DFT results

Al0.39B0.38Si0.23O0.693N0.615 glass by r2SCAN+rVV10 (remark: a learned potential made the glass) -> cv (harmonic, 100 K) 0.225 J/(g K), cv (harmonic, 150 K) 0.391 J/(g K), cv (harmonic, 200 K) 0.543 J/(g K), cv (harmonic, 250 K) 0.675 J/(g K), cv (harmonic, 300 K) 0.788 J/(g K), cv (harmonic, 400 K) 0.958 J/(g K)
(Y2O3)0.613(ZrO2)0.274(SiO2)0.113 glass by r2SCAN+rVV10 (remark: a learned potential made the glass) -> cv (harmonic, 100 K) 0.191 J/(g K), cv (harmonic, 150 K) 0.294 J/(g K), cv (harmonic, 200 K) 0.370 J/(g K), cv (harmonic, 250 K) 0.423 J/(g K), cv (harmonic, 300 K) 0.461 J/(g K), cv (harmonic, 400 K) 0.507 J/(g K)
Te33.33O66.67 glass (at.%) by r2SCAN+rVV10 (remark: a learned potential made the glass) -> cv (harmonic, 500 K) 0.425 J/(g K), cv (harmonic, 600 K) 0.437 J/(g K)
(SiO2)0.585(Al2O3)0.17(ZrO2)0.246 glass by r2SCAN+rVV10 (remark: a learned potential made the glass) -> cv (harmonic, 100 K) 0.229 J/(g K), cv (harmonic, 150 K) 0.365 J/(g K), cv (harmonic, 200 K) 0.478 J/(g K), cv (harmonic, 250 K) 0.570 J/(g K), cv (harmonic, 300 K) 0.645 J/(g K), cv (harmonic, 400 K) 0.753 J/(g K)
amorphous Al49B39Si12 oxynitride with 35% N by r2SCAN+rVV10 (remark: a learned potential made the glass) -> cv (harmonic, 100 K) 0.225 J/(g K), cv (harmonic, 150 K) 0.396 J/(g K), cv (harmonic, 200 K) 0.552 J/(g K), cv (harmonic, 250 K) 0.686 J/(g K), cv (harmonic, 300 K) 0.798 J/(g K), cv (harmonic, 400 K) 0.968 J/(g K)
Si0.84Al0.16O0.608N0.875 glass by r2SCAN+rVV10 (remark: a learned potential made the glass) -> cv (harmonic, 100 K) 0.187 J/(g K), cv (harmonic, 150 K) 0.342 J/(g K), cv (harmonic, 200 K) 0.483 J/(g K), cv (harmonic, 250 K) 0.606 J/(g K), cv (harmonic, 300 K) 0.709 J/(g K), cv (harmonic, 400 K) 0.864 J/(g K)
B47C53 glass (2.710 g/cm3) by r2SCAN+rVV10 (remark: a learned potential made the glass) -> cv (harmonic, 500 K) 1.47 J/(g K), cv (harmonic, 600 K) 1.63 J/(g K)
(ZrO2)0.58(TiO2)0.3(SiO2)0.12 glass by r2SCAN+rVV10 (remark: a learned potential made the glass) -> cv (harmonic, 500 K) 0.637 J/(g K), cv (harmonic, 600 K) 0.662 J/(g K)
Ge15P12Se73 glass by r2SCAN+rVV10 (remark: a learned potential made the glass) -> cv (harmonic, 500 K) 0.336 J/(g K), cv (harmonic, 600 K) 0.339 J/(g K)
(Ta2O5)0.46(SiO2)0.35(TiO2)0.19 glass by r2SCAN+rVV10 (remark: a learned potential made the glass) -> cv (harmonic, 500 K) 0.432 J/(g K), cv (harmonic, 600 K) 0.451 J/(g K)
Si0.86Zr0.14O0.687N0.875 glass by r2SCAN+rVV10 (remark: a learned potential made the glass) -> cv (harmonic, 500 K) 0.836 J/(g K), cv (harmonic, 600 K) 0.892 J/(g K)
Fe70B24P6 glass by r2SCAN meta-GGA (remark: a learned potential made the glass) -> cv (harmonic, 500 K) 0.534 J/(g K), cv (harmonic, 600 K) 0.545 J/(g K)
(In2O3)0.421(Ga2O3)0.167(ZnO)0.254(SnO2)0.159 glass by r2SCAN+rVV10 (remark: a learned potential made the glass) -> cv (harmonic, 100 K) 0.178 J/(g K), cv (harmonic, 150 K) 0.259 J/(g K), cv (harmonic, 200 K) 0.320 J/(g K), cv (harmonic, 250 K) 0.365 J/(g K), cv (harmonic, 300 K) 0.397 J/(g K), cv (harmonic, 400 K) 0.437 J/(g K)
Si30C34N19H17 glass (at.%, 2.119 g/cm3) by r2SCAN+rVV10 (remark: a learned potential made the glass) -> cv (harmonic, 100 K) 0.216 J/(g K), cv (harmonic, 150 K) 0.390 J/(g K), cv (harmonic, 200 K) 0.553 J/(g K), cv (harmonic, 250 K) 0.698 J/(g K), cv (harmonic, 300 K) 0.822 J/(g K), cv (harmonic, 400 K) 1.01 J/(g K)
Y0.39Hf0.38La0.23O0.759N0.621 glass by r2SCAN+rVV10 (remark: a learned potential made the glass) -> cv (harmonic, 100 K) 0.144 J/(g K), cv (harmonic, 150 K) 0.206 J/(g K), cv (harmonic, 200 K) 0.251 J/(g K), cv (harmonic, 250 K) 0.283 J/(g K), cv (harmonic, 300 K) 0.306 J/(g K), cv (harmonic, 400 K) 0.334 J/(g K)
Fe60Y19Si7B14 glass by r2SCAN meta-GGA (remark: a learned potential made the glass) -> cv (harmonic, 500 K) 0.445 J/(g K), cv (harmonic, 600 K) 0.451 J/(g K)
Co77Ta16B7 glass by r2SCAN meta-GGA (remark: a learned potential made the glass) -> cv (harmonic, 100 K) 0.181 J/(g K), cv (harmonic, 150 K) 0.240 J/(g K), cv (harmonic, 200 K) 0.272 J/(g K), cv (harmonic, 250 K) 0.290 J/(g K), cv (harmonic, 300 K) 0.301 J/(g K), cv (harmonic, 400 K) 0.314 J/(g K)
(Y2O3)0.383(HfO2)0.438(Ta2O5)0.18 glass by r2SCAN+rVV10 (remark: a learned potential made the glass) -> cv (harmonic, 100 K) 0.143 J/(g K), cv (harmonic, 150 K) 0.214 J/(g K), cv (harmonic, 200 K) 0.267 J/(g K), cv (harmonic, 250 K) 0.306 J/(g K), cv (harmonic, 300 K) 0.334 J/(g K), cv (harmonic, 400 K) 0.370 J/(g K)
(HfO2)0.565(SiO2)0.348(La2O3)0.087 glass by r2SCAN+rVV10 (remark: a learned potential made the glass) -> cv (harmonic, 500 K) 0.405 J/(g K), cv (harmonic, 600 K) 0.422 J/(g K)
Ti61W18Co15Mo6 glass by r2SCAN meta-GGA (remark: a learned potential made the glass; some cells are partly ordered) -> cv (harmonic, 100 K) 0.196 J/(g K), cv (harmonic, 150 K) 0.252 J/(g K), cv (harmonic, 200 K) 0.279 J/(g K), cv (harmonic, 250 K) 0.293 J/(g K), cv (harmonic, 300 K) 0.302 J/(g K), cv (harmonic, 400 K) 0.311 J/(g K)
amorphous Sb41Te31Se28 by r2SCAN+rVV10 (remark: a learned potential made the glass) -> cv (harmonic, 100 K) 0.183 J/(g K), cv (harmonic, 150 K) 0.203 J/(g K), cv (harmonic, 200 K) 0.211 J/(g K), cv (harmonic, 250 K) 0.216 J/(g K), cv (harmonic, 300 K) 0.218 J/(g K), cv (harmonic, 400 K) 0.220 J/(g K)
Fe69Ta16B5C10 glass by r2SCAN meta-GGA (remark: a learned potential made the glass) -> cv (harmonic, 100 K) 0.180 J/(g K), cv (harmonic, 150 K) 0.246 J/(g K), cv (harmonic, 200 K) 0.283 J/(g K), cv (harmonic, 250 K) 0.306 J/(g K), cv (harmonic, 300 K) 0.321 J/(g K), cv (harmonic, 400 K) 0.338 J/(g K)
Zr63Al22Cu15 glass by r2SCAN meta-GGA (remark: a learned potential made the glass) -> cv (harmonic, 100 K) 0.221 J/(g K), cv (harmonic, 150 K) 0.274 J/(g K), cv (harmonic, 200 K) 0.300 J/(g K), cv (harmonic, 250 K) 0.314 J/(g K), cv (harmonic, 300 K) 0.322 J/(g K), cv (harmonic, 400 K) 0.330 J/(g K)
Si73N27 glass (at.%, 2.443 g/cm3) by r2SCAN+rVV10 (remark: a learned potential made the glass) -> cv (harmonic, 500 K) 0.884 J/(g K), cv (harmonic, 600 K) 0.922 J/(g K)
In8As16Te76 glass by r2SCAN+rVV10 (remark: a learned potential made the glass) -> cv (harmonic, 500 K) 0.209 J/(g K), cv (harmonic, 600 K) 0.210 J/(g K)
(ZrO2)0.414(La2O3)0.149(SiO2)0.299(HfO2)0.138 glass by r2SCAN+rVV10 (remark: a learned potential made the glass) -> cv (harmonic, 100 K) 0.173 J/(g K), cv (harmonic, 150 K) 0.258 J/(g K), cv (harmonic, 200 K) 0.324 J/(g K), cv (harmonic, 250 K) 0.374 J/(g K), cv (harmonic, 300 K) 0.411 J/(g K), cv (harmonic, 400 K) 0.461 J/(g K)
Si0.56Al0.35Zr0.09O1.029N0.53 glass by r2SCAN+rVV10 (remark: a learned potential made the glass) -> cv (harmonic, 100 K) 0.206 J/(g K), cv (harmonic, 150 K) 0.353 J/(g K), cv (harmonic, 200 K) 0.482 J/(g K), cv (harmonic, 250 K) 0.590 J/(g K), cv (harmonic, 300 K) 0.679 J/(g K), cv (harmonic, 400 K) 0.810 J/(g K)
(ZrO2)0.83(BaO)0.17 glass by r2SCAN+rVV10 (remark: a learned potential made the glass) -> cv (harmonic, 500 K) 0.497 J/(g K), cv (harmonic, 600 K) 0.512 J/(g K)
Co82Si6B12 glass by r2SCAN meta-GGA (remark: a learned potential made the glass) -> cv (harmonic, 100 K) 0.233 J/(g K), cv (harmonic, 150 K) 0.324 J/(g K), cv (harmonic, 200 K) 0.376 J/(g K), cv (harmonic, 250 K) 0.408 J/(g K), cv (harmonic, 300 K) 0.428 J/(g K), cv (harmonic, 400 K) 0.451 J/(g K)
Sn15Ge50Sb5Te30 glass by r2SCAN+rVV10 (remark: a learned potential made the glass) -> cv (harmonic, 100 K) 0.189 J/(g K), cv (harmonic, 150 K) 0.219 J/(g K), cv (harmonic, 200 K) 0.232 J/(g K), cv (harmonic, 250 K) 0.239 J/(g K), cv (harmonic, 300 K) 0.243 J/(g K), cv (harmonic, 400 K) 0.248 J/(g K)
In7As23S70 glass by r2SCAN+rVV10 (remark: a learned potential made the glass) -> cv (harmonic, 100 K) 0.291 J/(g K), cv (harmonic, 150 K) 0.372 J/(g K), cv (harmonic, 200 K) 0.421 J/(g K), cv (harmonic, 250 K) 0.451 J/(g K), cv (harmonic, 300 K) 0.470 J/(g K), cv (harmonic, 400 K) 0.491 J/(g K)
W41Al13Ir13N33 glass by r2SCAN meta-GGA (remark: a learned potential made the glass) -> cv (harmonic, 100 K) 0.103 J/(g K), cv (harmonic, 150 K) 0.136 J/(g K), cv (harmonic, 200 K) 0.159 J/(g K), cv (harmonic, 250 K) 0.176 J/(g K), cv (harmonic, 300 K) 0.188 J/(g K), cv (harmonic, 400 K) 0.203 J/(g K)